First-principles data

According to DFT-r2SCAN, a complex of a vacant oxygen site and substitutional carbon on the oxygen site in monoclinic HfO2 (0 charge state, on two oxygen sites, the first with 3 hafnium neighbors at 2.04–2.14 Å, the second with 4 at 2.14–2.25 Å) (remark: such values missed their lab check) has an oxygen 1s initial-state core-level shift (CLS) in binding energy with respect to the pristine crystal, for the one atom with the lower value among 2 inequivalent types 2.7 Å from the center of the defect of -0.25 eV, an O 1s BE shift vs. defect-free bulk in the initial-state approximation (single atom 2.7 Å from the defect centre, higher-valued of 2 environments at this distance) of -0.07 eV, an initial-state ΔBE(O 1s) w.r.t. perfect crystal (one atom at r = 2.9 Å from defect center, 3rd highest value of 3 site types at this r) of -0.19 eV, an initial-state ΔEB(O 1s) w.r.t. perfect crystal (one atom at r = 2.9 Å from defect center, 2nd highest value of 3 site types at this r) of 0.17 eV, an initial-state ΔEB(O 1s), defective minus perfect crystal, for a single atom 2.9 Å from the defect centre (highest signed value of 3 site types there) of 0.25 eV and an oxygen 1s initial-state core-level shift (CLS) in binding energy with respect to the pristine crystal, for the one atom with the lower value among 2 inequivalent types 3.0 Å from the center of the defect of -0.12 eV.
At the DFT-r2SCAN level, a complex of the hydrogen interstitial and a vacant zirconium site in ordered Hf0.5Zr0.5O2 in Pc (defect with net charge -1 in the polar orthorhombic polymorph, (001) planes occupied alternately by hafnium and zirconium) (remark: such values missed their lab check) shows an initial-state O 1s core-level shift ΔEB with respect to the perfect crystal for the atom at 1.6 Å from the defect centre of 0.58 eV, an initial-state O 1s core-level shift ΔEB with respect to the perfect crystal for the atom at 1.9 Å from the defect centre of 1.18 eV, an initial-state O 1s core-level shift ΔEB with respect to the perfect crystal for the atom at 2.0 Å from the defect centre of -0.85 eV, an initial-state O 1s core-level shift ΔEB with respect to the perfect crystal for the atom at 2.3 Å from the defect centre of -0.71 eV, an initial-state O 1s core-level shift ΔEB with respect to the perfect crystal for the atom at 2.4 Å from the defect centre of 1.90 eV and an initial-state O 1s core-level shift ΔEB with respect to the perfect crystal for the atom at 2.8 Å from the defect centre of 0.01 eV.
At the DFT-r2SCAN level, a complex of substitutional magnesium on the silicon site and substitutional arsenic on the silicon site in α-quartz O2Si (charge state -1) (remark: such values missed their lab check) shows an O 1s BE shift vs. defect-free bulk in the initial-state approximation (single atom 3.0 Å from the defect centre, higher-valued of 2 environments at this distance) of 0.55 eV, an initial-state Si 2p core-level shift ΔEB with respect to the perfect crystal for the atom at 3.4 Å from the defect centre of -1.82 eV, an initial-state Si 2p core-level shift ΔEB with respect to the perfect crystal for the atom at 3.5 Å from the defect centre of -0.19 eV, a silicon 2p initial-state core-level shift (CLS) in binding energy with respect to the pristine crystal, for the one atom with the lower value among 2 inequivalent types 3.9 Å from the center of the defect of -1.86 eV, a Si 2p BE shift vs. defect-free bulk in the initial-state approximation (single atom 3.9 Å from the defect centre, higher-valued of 2 environments at this distance) of -0.11 eV and an initial-state Si 2p core-level shift ΔEB with respect to the perfect crystal for the atom at 4.1 Å from the defect centre of -1.89 eV.
According to DFT-r2SCAN, P on Al's site in α-Al2O3 in R-3c (charge -4) (remark: such values missed their lab check) has an initial-state O 1s core-level shift ΔEB with respect to the perfect crystal for the atom at 2.9 Å from the defect centre of -2.38 eV, an oxygen 1s initial-state core-level shift (CLS) in binding energy with respect to the pristine crystal, for the one atom with the lower value among 2 inequivalent types 3.0 Å from the center of the defect of -2.44 eV, an O 1s BE shift vs. defect-free bulk in the initial-state approximation (single atom 3.0 Å from the defect centre, higher-valued of 2 environments at this distance) of -1.07 eV and an initial-state O 1s core-level shift ΔEB with respect to the perfect crystal for the atom at 4.8 Å from the defect centre of -2.17 eV.
According to DFT-r2SCAN, a complex of a vacant oxygen site and a vacant oxygen site in monoclinic Ga2O3 (defect charge +2, O site with CN = 3, host d(O–Ga) = 1.84–1.94 Å) (remark: such values missed their lab check) has an oxygen 1s initial-state core-level shift (CLS) in binding energy with respect to the pristine crystal, for the one atom with the lower value among 2 inequivalent types 2.4 Å from the center of the defect of 0.82 eV, an O 1s BE shift vs. defect-free bulk in the initial-state approximation (single atom 2.4 Å from the defect centre, higher-valued of 2 environments at this distance) of 1.00 eV, an initial-state O 1s core-level shift ΔEB with respect to the perfect crystal for the atom at 3.0 Å from the defect centre of 0.83 eV, an initial-state O 1s core-level shift ΔEB with respect to the perfect crystal for the atom at 3.3 Å from the defect centre of 0.90 eV, an initial-state O 1s core-level shift ΔEB with respect to the perfect crystal for the atom at 3.6 Å from the defect centre of 1.16 eV and a mean O 1s BE shift vs. defect-free bulk in the initial-state approximation (3 atoms 3.7 Å from the defect centre, lower-valued of 2 groups at this distance) of 0.80 eV.
At the DFT-r2SCAN level, a complex of substitutional fluorine on the oxygen site and substitutional carbon on the oxygen site in m-O2Zr (-1 charge state, on two oxygen sites, the first with 4 zirconium neighbors at 2.15–2.27 Å, the second with 3 at 2.05–2.16 Å) (remark: such values missed their lab check) shows an initial-state O 1s core-level shift ΔEB with respect to the perfect crystal for the atom at 4.0 Å from the defect centre of -0.06 eV, an initial-state O 1s core-level shift ΔEB with respect to the perfect crystal for the atom at 4.6 Å from the defect centre of -0.26 eV and an initial-state O 1s core-level shift ΔEB with respect to the perfect crystal for the atom at 4.9 Å from the defect centre of -0.41 eV.
According to DFT-r2SCAN, a complex of substitutional lithium on the zinc site and substitutional aluminum on the zinc site in GaInO4Zn in P2/m (row-ordered Ga/Zn, charge state 0) (remark: such values missed their lab check) has an initial-state O 1s core-level shift ΔEB with respect to the perfect crystal for the atom at 1.3 Å from the defect centre of 0.03 eV, an initial-state O 1s core-level shift ΔEB with respect to the perfect crystal for the atom at 1.5 Å from the defect centre of -0.05 eV, a mean O 1s BE shift vs. defect-free bulk in the initial-state approximation (2 atoms 2.7 Å from the defect centre, lower-valued of 2 groups at this distance) of -0.45 eV, an oxygen 1s initial-state chemical shift in binding energy, referenced to the perfect lattice and averaged over the 2 atoms in the higher-valued of 2 distinct sets lying 2.7 Å from the centre of the defect of 0.03 eV, an oxygen 1s initial-state core-level shift (CLS) in binding energy with respect to the pristine crystal, for the one atom with the lower value among 2 inequivalent types 3.3 Å from the center of the defect of -0.51 eV and an O 1s BE shift vs. defect-free bulk in the initial-state approximation (single atom 3.3 Å from the defect centre, higher-valued of 2 environments at this distance) of 0.02 eV.
According to DFT-r2SCAN, Ru on Zn's site in wurtzite ZnO in P63mc (charge +2) (remark: such values missed their lab check) has an initial-state chemical shift of the O 1s binding energy with respect to the defect-free host, averaged over 3 atoms located 1.9 Å from the center of the defect of 1.98 eV, an initial-state O 1s core-level shift ΔEB with respect to the perfect crystal for the atom at 2.1 Å from the defect centre of 1.11 eV and an initial-state O 1s core-level shift ΔEB with respect to the perfect crystal for the atom at 2.2 Å from the defect centre of 1.08 eV.
According to DFT-r2SCAN, a complex of a vacant oxygen site and substitutional carbon on the oxygen site in c-In2O3 (charge state 0) (remark: such values missed their lab check) has an initial-state O 1s core-level shift ΔEB with respect to the perfect crystal for the atom at 2.8 Å from the defect centre of 0.28 eV, an initial-state O 1s core-level shift ΔEB with respect to the perfect crystal for the atom at 2.9 Å from the defect centre of -0.47 eV, an oxygen 1s initial-state core-level shift (CLS) in binding energy with respect to the pristine crystal, for the one atom with the lower value among 2 inequivalent types 3.1 Å from the center of the defect of -0.58 eV, an O 1s BE shift vs. defect-free bulk in the initial-state approximation (single atom 3.1 Å from the defect centre, higher-valued of 2 environments at this distance) of 0.39 eV, an initial-state O 1s core-level shift ΔEB with respect to the perfect crystal for the atom at 3.2 Å from the defect centre of -0.45 eV and an initial-state O 1s core-level shift ΔEB with respect to the perfect crystal for the atom at 3.3 Å from the defect centre of 0.28 eV.